Relaxed structures from a DFT study of O on N's site next to interstitial H in Si3N4 (P63/m)

They can include metastable forms and reference structures, such as a clean host or a free molecule. Learned potentials proposed many of the starting structures, and made any amorphous part.

A periodic cell (HN95OSi72, charge +1, net moment 1 μB), relaxed in HSE06:
169
Lattice="0 -13.173 0 11.4082 -6.5865 0 -3.8027 6.5865 11.6245" pbc="T T T"
N 8.693 -15.389 0.696
Si 5.526 -14.625 0.724
Si 10.061 -14.33 0.714
N 5.222 -12.941 0.726
N 1.377 -11.223 0.734
N 8.97 -11.205 0.72
Si -0.208 -10.505 0.728
Si 7.397 -10.475 0.71
N 0.02 -8.794 0.729
N 4.816 -8.752 0.724
N 7.591 -8.764 0.697
Si 1.601 -8.116 0.722
Si 9.175 -8.1 0.707
Si 6.213 -7.729 0.721
N 1.381 -6.395 0.712
N 9.017 -6.378 0.721
N 5.2 -4.614 0.717
Si 3.597 -4.027 0.72
N 1.002 -2.183 0.737
Si 2.348 -1.121 0.733
N 3.836 -2.204 0.914
H 3.848 -2.182 1.958
N 6.394 -15.055 2.133
N 10.393 -17.59 2.181
Si 7.911 -15.87 2.162
N 2.389 -13.398 2.202
N 10.004 -13.386 2.175
Si 5.207 -11.963 2.175
Si 9.79 -11.664 2.178
Si 2.217 -11.649 2.188
N 3.801 -10.97 2.175
N 6.591 -10.944 2.161
Si 4.014 -9.251 2.178
N 9.976 -8.572 2.16
N 2.433 -8.548 2.18
N 6.18 -6.777 2.18
Si 1.33 -5.466 2.17
Si 8.996 -5.443 2.179
Si 6.025 -5.054 2.185
N 2.784 -4.51 2.156
N -0.024 -4.397 2.176
N 7.617 -4.396 2.18
Si 0.137 -2.682 2.174
N 8.68 -15.38 3.633
Si 5.614 -14.56 3.614
Si 10.054 -14.33 3.635
N 5.333 -12.86 3.633
N 1.375 -11.216 3.634
N 8.957 -11.216 3.634
Si -0.21 -10.504 3.636
Si 7.386 -10.478 3.635
N 0.014 -8.793 3.637
N 4.815 -8.755 3.631
N 7.589 -8.766 3.631
Si 1.596 -8.113 3.634
Si 9.177 -8.106 3.634
Si 6.212 -7.73 3.632
N 1.371 -6.392 3.634
N 9.022 -6.383 3.633
N 5.162 -4.557 3.628
Si 3.512 -4.038 3.648
O 3.339 -2.399 3.595
N 0.833 -2.108 3.636
Si 2.246 -1.163 3.65
Si 5.206 -11.973 5.099
Si 2.218 -11.657 5.084
N 3.8 -10.972 5.085
N 6.59 -10.946 5.105
Si 4.011 -9.254 5.085
N 2.429 -8.551 5.088
N -1.405 -6.799 5.092
N 6.178 -6.773 5.079
Si 1.334 -5.461 5.101
Si 8.99 -5.436 5.086
Si -1.617 -5.077 5.091
Si 6.016 -5.045 5.085
N 2.774 -4.499 5.115
N -0.025 -4.398 5.09
N 7.611 -4.391 5.079
Si 0.143 -2.68 5.105
Si 7.875 -2.685 5.095
N -1.432 -1.987 5.104
N 6.338 -1.903 5.101
N 2.393 -0.222 5.073
N -1.015 2.169 5.088
N 5.211 -12.956 6.531
N 1.377 -11.216 6.533
Si -0.207 -10.507 6.539
N 4.813 -8.751 6.536
Si 1.595 -8.115 6.545
Si -1.36 -7.746 6.549
Si 6.21 -7.725 6.536
N 9.015 -6.373 6.543
N 5.189 -4.601 6.538
Si 3.596 -3.926 6.537
N 1.012 -2.183 6.528
N 3.819 -2.207 6.467
Si 5.416 -1.507 6.515
Si 2.427 -1.173 6.528
N 8.67 -15.375 6.556
N 8.97 -11.209 6.55
Si 7.396 -10.477 6.556
N 0.012 -8.794 6.558
N 7.589 -8.762 6.561
Si 9.175 -8.098 6.555
N 1.376 -6.397 6.554
Si 5.188 -12.016 7.99
N 3.805 -10.978 7.988
N 6.586 -10.992 8
Si 4.017 -9.263 7.987
N 2.429 -8.56 7.998
N -1.395 -6.797 8.004
N 6.193 -6.782 7.99
Si 1.376 -5.432 7.992
Si -1.591 -5.069 7.997
Si 6.02 -5.059 7.993
N -0.001 -4.39 7.995
N 2.784 -4.414 7.986
N 7.61 -4.386 7.997
Si 0.209 -2.673 7.991
Si 7.824 -2.672 7.99
N -1.376 -1.969 7.994
N 6.24 -1.962 7.977
N 2.402 -0.216 7.977
Si -2.42 1.16 7.993
Si 2.219 1.512 7.981
N -1.011 2.176 7.998
Si 7.398 -10.498 9.45
N 4.831 -8.762 9.433
Si 1.603 -8.099 9.445
Si -1.378 -7.748 9.45
Si 6.232 -7.738 9.437
N 1.411 -6.379 9.448
N 5.179 -4.611 9.442
Si 3.595 -3.909 9.434
N 1.023 -2.175 9.44
N 3.807 -2.194 9.417
Si -2.208 -1.52 9.446
Si 5.398 -1.518 9.427
Si 2.426 -1.157 9.435
N -2.391 0.207 9.443
N 5.214 0.205 9.44
N 1.384 1.967 9.438
Si -0.198 2.667 9.441
N 0.01 -8.786 9.525
N 7.61 -8.782 9.451
N -2.426 -4.626 9.453
N -2.78 4.412 9.452
Si 5.195 -12.022 10.892
N 3.814 -10.98 10.89
N 6.597 -11.006 10.9
Si 4.049 -9.273 10.886
N 2.454 -8.549 10.893
N -1.392 -6.8 10.911
N 6.206 -6.79 10.892
Si 1.386 -5.413 10.887
Si -1.585 -5.059 10.902
Si 6.008 -5.067 10.895
N 0.003 -4.387 10.898
N 2.785 -4.398 10.886
N 7.601 -4.388 10.899
Si 0.216 -2.669 10.893
Si 7.802 -2.677 10.89
N -1.368 -1.97 10.895
N 6.226 -1.968 10.888
N 2.391 -0.203 10.887
Si -2.441 1.147 10.892
Si 2.232 1.516 10.881
N -1.019 2.173 10.896

A periodic cell (HN95OSi72, charge +2), relaxed in HSE06:
169
Lattice="0 -13.173 0 11.4082 -6.5865 0 -3.8027 6.5865 11.6245" pbc="T T T"
N 8.61 -15.337 0.729
Si 5.484 -14.636 0.699
Si 10.028 -14.325 0.726
N 5.215 -12.954 0.721
N 1.368 -11.218 0.729
N 8.976 -11.204 0.728
Si -0.218 -10.497 0.726
Si 7.394 -10.496 0.726
N -0.003 -8.782 0.728
N 4.819 -8.76 0.728
N 7.603 -8.782 0.73
Si 1.59 -8.111 0.726
Si 9.192 -8.106 0.726
Si 6.223 -7.744 0.727
N 1.422 -6.377 0.729
N 9.013 -6.382 0.728
N 5.183 -4.628 0.721
Si 3.593 -4.02 0.699
N 1.002 -2.177 0.721
Si 2.324 -1.104 0.699
N 3.8 -2.196 0.851
H 3.8 -2.196 1.878
N 10.382 -17.578 2.18
Si 7.833 -15.861 2.18
N 6.21 -15.152 2.182
N 2.408 -13.39 2.182
N 10.004 -13.377 2.18
Si 5.183 -11.998 2.176
Si 9.805 -11.656 2.18
Si 2.211 -11.63 2.18
N 3.801 -10.976 2.181
N 6.587 -11.003 2.183
Si 4.013 -9.252 2.18
N 2.423 -8.564 2.18
N 10.034 -8.551 2.183
N 6.188 -6.792 2.183
Si 1.357 -5.442 2.18
Si 8.991 -5.438 2.18
Si 6.028 -5.078 2.176
N -0.004 -4.391 2.181
N 2.783 -4.391 2.182
N 7.604 -4.393 2.181
Si 0.19 -2.683 2.176
N 8.611 -15.336 3.632
Si 5.483 -14.644 3.65
Si 10.029 -14.324 3.633
N 5.183 -12.974 3.632
N 1.366 -11.218 3.632
N 8.977 -11.203 3.633
Si -0.219 -10.496 3.633
Si 7.394 -10.496 3.636
N -0.003 -8.782 3.636
N 4.819 -8.762 3.633
N 7.603 -8.782 3.632
Si 1.59 -8.112 3.633
Si 9.191 -8.106 3.636
Si 6.223 -7.744 3.636
N 1.423 -6.378 3.632
N 9.012 -6.382 3.633
N 5.183 -4.591 3.632
Si 3.586 -4.015 3.65
N 1.035 -2.195 3.632
O 3.8 -2.196 3.605
Si 2.332 -1.1 3.65
Si 5.179 -12.007 5.1
Si 2.21 -11.635 5.089
N 3.8 -10.975 5.081
N 6.585 -11.005 5.083
Si 4.013 -9.255 5.087
N 2.422 -8.563 5.085
N -1.404 -6.791 5.085
N 6.187 -6.789 5.083
Si 1.362 -5.439 5.089
Si 8.989 -5.437 5.087
Si -1.601 -5.068 5.087
Si 6.023 -5.07 5.1
N -0.005 -4.392 5.081
N 2.775 -4.395 5.087
N 7.605 -4.392 5.081
Si 0.199 -2.683 5.1
Si 7.828 -2.685 5.089
N -1.371 -1.966 5.083
N 6.218 -1.984 5.088
N 2.408 -0.208 5.088
N -1.025 2.181 5.085
N 8.617 -15.341 6.536
N 5.206 -12.968 6.539
N 1.368 -11.211 6.536
N 8.977 -11.205 6.538
Si -0.216 -10.498 6.537
Si 7.392 -10.498 6.54
N 4.818 -8.76 6.539
N 7.603 -8.782 6.532
Si 1.59 -8.109 6.537
Si 9.194 -8.107 6.54
Si -1.382 -7.739 6.537
Si 6.223 -7.741 6.54
N 1.415 -6.381 6.536
N 9.014 -6.381 6.538
N 5.176 -4.613 6.539
N 1.018 -2.178 6.539
N 3.8 -2.196 6.489
N -0.003 -8.782 6.554
Si 3.596 -3.913 6.552
Si 5.389 -1.514 6.552
Si 2.415 -1.161 6.552
Si 5.182 -12.015 7.997
N 3.8 -10.978 7.99
N 6.583 -10.997 7.991
Si 4.013 -9.262 7.99
N 2.421 -8.562 7.992
N -1.405 -6.793 7.992
N 6.195 -6.791 7.991
Si 1.378 -5.429 7.988
Si -1.595 -5.065 7.99
Si 6.013 -5.069 7.997
N -0.002 -4.391 7.99
N 2.781 -4.407 7.991
N 7.603 -4.39 7.99
Si 0.205 -2.675 7.997
Si 7.811 -2.677 7.988
N -1.377 -1.971 7.991
N 6.225 -1.973 7.991
N 2.395 -0.207 7.991
Si -2.426 1.154 7.99
Si 2.211 1.519 7.988
N -1.023 2.182 7.992
Si 7.389 -10.496 9.443
N 4.82 -8.76 9.443
N 7.603 -8.782 9.444
Si 1.59 -8.1 9.434
Si -1.389 -7.744 9.434
Si 6.226 -7.74 9.443
N 1.408 -6.379 9.443
N -2.432 -4.617 9.443
N 5.174 -4.617 9.445
Si 3.593 -3.91 9.445
N 1.016 -2.175 9.445
N 3.8 -2.196 9.431
Si -2.214 -1.524 9.443
Si 5.389 -1.518 9.445
Si 2.419 -1.159 9.445
N -2.395 0.204 9.443
N 5.21 0.205 9.445
N 1.374 1.968 9.443
Si -0.208 2.671 9.434
N -2.789 4.411 9.443
N -0.003 -8.782 9.515
Si 5.188 -12.023 10.898
N 3.804 -10.981 10.901
N 6.583 -10.994 10.898
Si 4.029 -9.272 10.891
N 2.429 -8.563 10.889
N -1.408 -6.786 10.889
N 6.197 -6.792 10.898
Si 1.381 -5.413 10.882
Si 6.004 -5.07 10.898
Si -1.594 -5.046 10.891
N -0.002 -4.386 10.901
N 2.784 -4.407 10.897
N 7.598 -4.393 10.901
Si 0.209 -2.666 10.898
Si 7.796 -2.682 10.882
N -1.379 -1.973 10.898
N 6.223 -1.97 10.897
N 2.394 -0.21 10.897
Si -2.443 1.145 10.891
Si 2.224 1.508 10.882
N -1.029 2.176 10.889

A periodic cell (HN95OSi72, charge -1, net moment 1 μB), relaxed in HSE06:
169
Lattice="0 -13.173 0 11.4082 -6.5865 0 -3.8027 6.5865 11.6245" pbc="T T T"
N 8.615 -15.346 0.728
Si 5.388 -14.705 0.717
Si 10.029 -14.337 0.729
N 5.233 -12.979 0.714
N 1.401 -11.19 0.708
N 8.986 -11.208 0.721
Si 7.407 -10.495 0.721
N 0.003 -8.784 0.716
N 4.825 -8.751 0.707
N 7.607 -8.779 0.725
Si 1.592 -8.108 0.719
Si 9.194 -8.091 0.736
Si 6.226 -7.736 0.717
N 1.398 -6.382 0.711
N 9.005 -6.371 0.744
N 5.168 -4.62 0.716
Si 3.579 -3.917 0.707
N 1.007 -2.174 0.722
N 3.794 -2.201 0.712
Si 2.416 -1.157 0.714
Si -0.201 -10.505 0.765
Si 2.298 -11.638 2.128
N 3.883 -10.973 2.104
N 10.419 -17.598 2.209
Si 7.806 -15.849 2.185
N 6.213 -15.155 2.175
N 2.402 -13.374 2.157
N 9.996 -13.398 2.185
Si 5.228 -12.024 2.164
Si 9.812 -11.674 2.179
N 6.623 -11.006 2.177
Si 4.022 -9.255 2.163
N 2.441 -8.544 2.162
N 10.03 -8.53 2.193
N 6.186 -6.794 2.173
Si 1.363 -5.447 2.172
Si 9.002 -5.408 2.206
Si 6.002 -5.067 2.173
N -0.012 -4.394 2.173
N 2.751 -4.405 2.156
N 7.594 -4.389 2.178
Si 0.2 -2.675 2.178
N 8.591 -15.35 3.643
Si 5.375 -14.695 3.626
Si 10.043 -14.387 3.633
N 5.221 -12.967 3.623
N 8.986 -11.204 3.628
N 1.628 -11.064 3.558
Si 7.409 -10.497 3.632
N -0.016 -8.859 3.623
N 4.82 -8.765 3.625
N 7.603 -8.778 3.634
Si 1.557 -8.163 3.623
Si 9.186 -8.079 3.645
Si 6.218 -7.744 3.625
N 1.392 -6.408 3.621
N 5.107 -4.645 3.603
Si 3.547 -3.904 3.611
N 1.011 -2.174 3.626
N 3.781 -2.192 3.616
Si 2.409 -1.139 3.617
N 8.926 -6.357 3.67
Si -0.064 -10.711 3.754
H -0.308 1.032 4.225
Si 5.203 -12.024 5.085
Si 2.251 -11.627 5.058
N 3.849 -10.974 5.11
N 6.606 -11.012 5.08
Si 4.01 -9.258 5.083
N 2.424 -8.558 5.086
N -1.412 -6.803 5.071
N 6.163 -6.801 5.084
Si 1.363 -5.449 5.071
Si 8.783 -5.443 5.145
Si -1.595 -5.084 5.077
Si 5.899 -5.083 5.073
N -0.01 -4.395 5.078
N 2.753 -4.405 5.074
N 7.444 -4.384 5.065
Si 0.199 -2.676 5.077
Si 7.778 -2.681 5.093
N -1.387 -1.969 5.088
N 6.192 -1.967 5.082
N 2.396 -0.194 5.067
O -1.598 2.387 5.464
Si -0.214 -10.489 6.394
N 8.546 -15.273 6.545
N 5.214 -12.97 6.544
N 1.378 -11.232 6.517
N 8.977 -11.209 6.531
Si 7.39 -10.512 6.54
N -0.031 -8.767 6.539
N 4.811 -8.76 6.542
N 7.587 -8.797 6.536
Si 1.567 -8.115 6.528
Si 9.176 -8.123 6.541
Si -1.411 -7.739 6.532
Si 6.212 -7.747 6.541
N 1.404 -6.382 6.534
N 5.114 -4.64 6.547
Si 3.55 -3.904 6.536
N 1.006 -2.171 6.528
N 3.778 -2.192 6.533
Si 5.373 -1.522 6.539
Si 2.405 -1.142 6.522
N 8.944 -6.414 6.556
Si 5.175 -12.019 7.997
N 3.795 -10.981 7.996
N 6.583 -11.003 7.998
Si 4 -9.265 7.989
N 2.414 -8.561 7.983
N -1.417 -6.788 7.99
N 6.184 -6.791 7.99
Si 1.366 -5.436 7.986
Si -1.599 -5.067 7.985
Si 6.006 -5.065 7.981
N -0.01 -4.39 7.982
N 2.756 -4.4 7.996
N 7.601 -4.384 7.971
Si 0.204 -2.674 7.982
Si 7.793 -2.661 7.988
N -1.383 -1.972 7.987
N 6.195 -1.985 7.999
N 2.391 -0.211 7.986
Si -2.4 1.176 7.979
Si 2.2 1.513 7.979
N -0.98 2.159 7.958
N -0.008 -8.787 9.438
N 4.814 -8.762 9.442
N 7.599 -8.78 9.439
Si 1.581 -8.115 9.436
Si -1.386 -7.746 9.434
Si 6.217 -7.741 9.442
N 1.407 -6.386 9.439
N -2.433 -4.612 9.435
N 5.17 -4.619 9.439
Si 3.584 -3.913 9.441
N 1.011 -2.172 9.433
N 3.791 -2.198 9.449
Si -2.218 -1.512 9.439
Si 2.415 -1.155 9.437
N -2.399 0.213 9.433
N 1.381 1.971 9.439
Si -0.21 2.663 9.407
N -2.801 4.419 9.441
Si 7.389 -10.497 9.455
Si 5.379 -1.519 9.453
N 5.208 0.207 9.455
Si 5.188 -12.014 10.913
N 3.804 -10.977 10.9
N 6.595 -11 10.914
Si 4.011 -9.262 10.898
N 2.421 -8.567 10.888
N -1.412 -6.793 10.886
N 6.19 -6.796 10.897
Si 1.383 -5.435 10.891
Si -1.592 -5.065 10.88
Si 6.012 -5.071 10.891
N 0.003 -4.393 10.873
N 2.785 -4.412 10.898
N 7.601 -4.389 10.886
Si 0.208 -2.674 10.887
Si 7.807 -2.673 10.894
N -1.375 -1.965 10.886
N 6.222 -1.966 10.905
N 2.396 -0.202 10.888
Si -2.424 1.157 10.885
Si 2.211 1.524 10.89
N -1.021 2.174 10.875

A periodic cell (HN95OSi72, charge -2), relaxed in HSE06:
169
Lattice="0 -13.173 0 11.4082 -6.5865 0 -3.8027 6.5865 11.6245" pbc="T T T"
N 8.618 -15.354 0.714
Si 5.387 -14.684 0.715
Si 10.005 -14.314 0.72
N 5.198 -12.952 0.73
N 1.389 -11.163 0.745
N 8.965 -11.217 0.729
Si 7.376 -10.521 0.737
Si -0.185 -10.429 0.742
N 0.008 -8.728 0.733
Si 1.611 -8.082 0.726
N 1.427 -6.364 0.714
N 9.162 -6.448 0.734
N 5.204 -4.641 0.669
Si 3.652 -3.937 0.694
N 0.997 -2.164 0.71
N 3.8 -2.194 0.71
Si 2.42 -1.158 0.699
N 4.807 -8.831 0.78
N 7.586 -8.819 0.794
Si 9.17 -8.184 0.754
Si 6.187 -7.8 0.837
N 2.373 -13.387 2.149
Si 9.015 -5.438 2.132
Si 6.006 -5.086 2.11
N 7.619 -4.42 2.137
N 10.403 -17.559 2.174
Si 7.813 -15.875 2.158
N 6.237 -15.14 2.167
N 9.982 -13.381 2.181
Si 5.17 -12.03 2.197
Si 2.198 -11.663 2.202
Si 9.813 -11.657 2.176
N 3.787 -11.002 2.218
N 6.578 -11.021 2.196
Si 3.994 -9.293 2.211
N 2.424 -8.555 2.188
N 10.015 -8.634 2.201
Si 1.401 -5.428 2.168
N 0.003 -4.409 2.161
N 2.797 -4.413 2.158
Si 0.21 -2.695 2.166
N 6.201 -6.813 2.251
N 8.622 -15.366 3.617
Si 5.395 -14.704 3.621
Si 10.019 -14.34 3.627
N 5.214 -12.979 3.65
N 8.971 -11.216 3.629
Si -0.202 -10.503 3.646
Si 7.387 -10.507 3.642
N -0.001 -8.782 3.636
Si 1.59 -8.109 3.64
Si 9.192 -8.114 3.635
N 1.411 -6.385 3.621
N 9.042 -6.383 3.611
N 5.195 -4.62 3.608
Si 3.608 -3.925 3.606
N 1.015 -2.199 3.611
N 3.803 -2.206 3.599
Si 2.417 -1.17 3.589
N 1.376 -11.21 3.656
N 4.815 -8.787 3.66
N 7.599 -8.792 3.664
Si 6.214 -7.755 3.678
N 2.391 -0.226 5.016
Si 5.179 -12.03 5.115
N 3.799 -10.996 5.108
N 6.586 -11.003 5.098
Si 4.006 -9.284 5.112
N 2.43 -8.551 5.092
N -1.426 -6.804 5.08
N 6.192 -6.795 5.112
Si 1.383 -5.439 5.074
Si 9.005 -5.429 5.07
Si -1.601 -5.08 5.078
Si 6.017 -5.07 5.066
N -0.011 -4.418 5.053
N 2.79 -4.429 5.061
N 7.613 -4.399 5.072
Si 0.194 -2.705 5.062
Si 7.817 -2.682 5.074
N -1.38 -1.976 5.084
N 6.234 -1.978 5.071
N -1.007 2.179 5.095
Si 2.194 -11.672 5.151
Si 2.399 -1.217 6.431
N 8.615 -15.343 6.529
N 8.989 -11.178 6.527
Si 7.399 -10.482 6.542
N 0.001 -8.779 6.542
Si 1.592 -8.108 6.55
Si 9.205 -8.098 6.541
Si -1.382 -7.746 6.539
N 1.406 -6.373 6.537
N 9.023 -6.374 6.529
N 5.173 -4.631 6.52
Si 3.594 -3.919 6.515
N 1.014 -2.245 6.489
N 3.811 -2.217 6.47
Si 5.39 -1.529 6.526
N 5.251 -12.973 6.571
N 1.405 -11.222 6.599
Si -0.153 -10.522 6.56
N 4.818 -8.763 6.554
N 7.607 -8.765 6.55
Si 6.213 -7.737 6.562
N 2.314 -0.292 7.799
Si 5.231 -12.008 8.046
N 3.85 -10.989 8.014
N 6.62 -10.96 8.005
Si 4.004 -9.288 8.006
N 2.435 -8.532 7.999
N -1.443 -6.756 7.972
N 6.173 -6.778 8.006
Si 1.381 -5.406 7.986
Si -1.58 -5.027 7.985
Si 5.99 -5.049 7.991
N 0.009 -4.358 7.993
N 2.781 -4.381 7.979
N 7.592 -4.398 7.987
Si 7.811 -2.687 7.976
Si 0.255 -2.629 8.009
N 6.208 -2.05 7.96
N -1.358 -1.947 7.989
Si -2.421 1.172 7.979
N -1.068 2.235 7.98
Si 2.297 1.364 8.245
Si 7.424 -10.424 9.444
N -0.05 -8.697 9.433
N 7.621 -8.723 9.446
Si 1.571 -8.086 9.439
Si -1.421 -7.682 9.436
N 1.401 -6.352 9.435
N -2.41 -4.572 9.444
N 5.142 -4.576 9.437
Si 3.553 -3.816 9.437
N 1.049 -2.086 9.449
N 3.774 -2.104 9.434
Si 5.384 -1.574 9.413
Si -2.184 -1.483 9.444
N -2.38 0.233 9.438
N 5.436 0.155 9.436
N 1.276 2.134 9.44
Si -0.274 2.764 9.437
N -2.82 4.445 9.437
N 4.818 -8.766 9.455
Si 6.204 -7.729 9.452
Si 2.467 -0.853 9.454
Si 2.31 1.378 10.644
Si 6.197 -12.558 10.912
N 6.622 -10.891 10.905
O 3.675 -10.846 10.915
Si 3.976 -9.261 10.893
N 2.43 -8.473 10.888
N -1.406 -6.752 10.897
N 6.169 -6.773 10.896
Si 1.374 -5.413 10.894
Si -1.581 -5.023 10.907
Si 5.985 -5.047 10.884
N 0.009 -4.357 10.892
N 2.776 -4.388 10.893
N 7.586 -4.393 10.884
Si 7.799 -2.681 10.888
Si 0.251 -2.631 10.884
N 6.17 -2.064 10.901
N -1.359 -1.946 10.901
Si -2.421 1.181 10.891
N -1.067 2.24 10.894
H 7.52 -13.185 10.961
N 2.312 -0.278 11.103

A periodic cell (HN95OSi72, charge -3, net moment 1 μB), relaxed in HSE06:
169
Lattice="0 -13.173 0 11.4082 -6.5865 0 -3.8027 6.5865 11.6245" pbc="T T T"
N 8.615 -15.316 0.728
Si 5.377 -14.696 0.714
Si 10.042 -14.331 0.721
N 5.207 -12.969 0.709
N 1.474 -11.156 0.665
N 8.984 -11.197 0.719
Si -0.137 -10.52 0.67
Si 7.406 -10.483 0.726
N 0.015 -8.779 0.677
N 4.824 -8.761 0.721
N 7.605 -8.768 0.731
Si 1.595 -8.101 0.719
Si 6.225 -7.726 0.734
N 1.415 -6.373 0.727
N 5.192 -4.606 0.735
Si 3.602 -3.918 0.727
N 1.005 -2.16 0.726
N 3.79 -2.197 0.717
Si 2.415 -1.151 0.715
Si 9.191 -8.038 0.754
N 9.008 -6.336 0.784
N 10.611 -17.708 2.052
Si 7.791 -15.804 2.189
N 6.19 -15.136 2.166
N 2.394 -13.377 2.163
N 10.014 -13.363 2.159
Si 5.181 -12.025 2.169
Si 2.217 -11.643 2.158
Si 9.823 -11.648 2.17
N 3.821 -10.975 2.156
N 6.597 -11.027 2.164
Si 4.009 -9.258 2.178
N 10.011 -8.58 2.186
N 2.425 -8.548 2.175
N 6.16 -6.786 2.18
Si 1.385 -5.429 2.181
Si 6.054 -5.049 2.193
N 0.006 -4.383 2.179
N 2.789 -4.411 2.182
N 7.618 -4.34 2.178
Si 0.19 -2.662 2.18
Si 9.093 -5.304 2.381
N 8.501 -15.173 3.63
Si 5.38 -14.698 3.636
Si 9.996 -14.312 3.625
N 5.194 -12.972 3.626
N 1.425 -11.189 3.608
N 8.978 -11.217 3.622
Si 7.383 -10.534 3.629
N -0.041 -8.759 3.585
N 4.812 -8.766 3.629
N 7.566 -8.836 3.632
Si 1.55 -8.12 3.625
Si 9.144 -8.118 3.636
Si 6.229 -7.738 3.635
N 8.834 -6.472 3.635
N 1.414 -6.378 3.63
N 5.184 -4.616 3.641
Si 3.604 -3.918 3.635
N 0.999 -2.16 3.632
N 3.785 -2.198 3.627
Si 2.409 -1.146 3.627
Si -0.227 -10.521 3.741
O 9.555 -4.249 3.959
Si 5.157 -12.03 5.089
Si 2.184 -11.641 5.085
N 3.799 -10.978 5.089
N 6.585 -11.048 5.079
Si 3.995 -9.261 5.081
N 2.406 -8.56 5.079
N -1.397 -6.776 5.086
N 6.137 -6.81 5.09
Si 1.379 -5.433 5.083
Si 9.227 -5.435 5.127
Si -1.588 -5.065 5.077
Si 6.039 -5.072 5.107
N 0.002 -4.383 5.079
N 2.779 -4.408 5.085
Si 0.18 -2.658 5.083
Si 7.799 -2.722 5.079
N -1.423 -2.016 5.094
N 6.197 -1.982 5.091
N 2.408 -0.206 5.079
H -0.719 0.591 5.089
N 7.58 -4.413 5.194
Si -0.306 -10.556 6.31
N 8.596 -15.315 6.529
N 5.19 -12.976 6.549
N 1.374 -11.212 6.542
N 8.976 -11.209 6.528
Si 7.382 -10.523 6.524
N 4.809 -8.772 6.538
N 7.575 -8.818 6.536
Si 1.552 -8.131 6.536
Si 9.159 -8.109 6.549
Si -1.381 -7.748 6.532
Si 6.218 -7.745 6.535
N 1.421 -6.382 6.534
Si 3.586 -3.916 6.541
N 1.003 -2.165 6.532
N 3.784 -2.2 6.549
Si 5.381 -1.53 6.542
Si 2.411 -1.146 6.533
N -0.022 -8.769 6.576
N 8.871 -6.439 6.612
N 5.148 -4.635 6.553
Si 5.169 -12.026 8.008
N 3.799 -10.98 8.002
N 6.587 -11.023 7.98
Si 4.006 -9.267 7.99
N 2.426 -8.557 7.988
N -1.416 -6.786 7.99
N 6.161 -6.797 7.993
Si 1.382 -5.437 7.982
Si -1.589 -5.068 7.973
Si 6.019 -5.066 7.987
N 0.004 -4.393 7.974
N 2.774 -4.403 7.999
N 7.598 -4.382 8.032
Si 0.203 -2.673 7.985
Si 7.815 -2.677 7.981
N -1.384 -1.992 7.997
N 6.22 -1.967 8
N 2.394 -0.205 7.993
Si -2.405 1.17 7.97
Si 2.191 1.529 7.98
N -0.996 2.152 8.01
Si 7.402 -10.5 9.418
N 4.819 -8.763 9.445
N 7.606 -8.781 9.423
Si 1.586 -8.119 9.435
Si -1.379 -7.748 9.432
Si 6.223 -7.741 9.438
N 1.421 -6.386 9.437
N -2.411 -4.606 9.422
N 5.176 -4.615 9.445
Si 3.597 -3.906 9.443
N 1.021 -2.169 9.435
Si -2.213 -1.502 9.439
Si 2.424 -1.146 9.443
Si -0.209 2.66 9.42
N -2.797 4.427 9.445
N -0.002 -8.785 9.456
N 3.801 -2.191 9.45
Si 5.393 -1.508 9.458
N -2.404 0.213 9.458
N 5.203 0.212 9.469
N 1.393 1.982 9.456
N 3.817 -10.969 10.904
N 6.615 -11.001 10.857
Si 4.018 -9.259 10.904
N 2.427 -8.555 10.893
N -1.399 -6.791 10.882
N 6.198 -6.788 10.89
Si 1.401 -5.432 10.884
Si -1.55 -5.062 10.859
Si 6.019 -5.063 10.893
N 0.037 -4.385 10.853
N 2.8 -4.41 10.898
N 7.607 -4.381 10.91
Si 0.218 -2.666 10.889
Si 7.802 -2.662 10.898
N -1.362 -1.956 10.889
N 6.221 -1.952 10.914
N 2.386 -0.199 10.898
Si -2.413 1.164 10.894
Si 2.226 1.533 10.903
N -1.007 2.176 10.907
Si 5.204 -12.016 10.955
